NH3 adsorbed on Ru(10-15) precovered with 8.9 NH per nm², 1.35 nm² cell by rev-vdW-DF2 => nearest surface Ru distance from adsorbate N 2.20 Å, longest N–H bond in the adsorbed species 1.03 Å